{"formula": "AlH2(acac) adsorbed on Al-terminated RuAl(100)", "case": "acac: acetylacetonate", "xc": "rev-vdW-DF2", "remark": "this method missed its lab check on binding energies", "free energy of adsorption with harmonic vibrational contributions at 200 °C and 10 Pa [eV]": -1.34, "free energy of adsorption with harmonic vibrational contributions at 300 °C and 10 Pa [eV]": -1.00, "free energy of adsorption with harmonic vibrational contributions at 400 °C and 10 Pa [eV]": -0.67}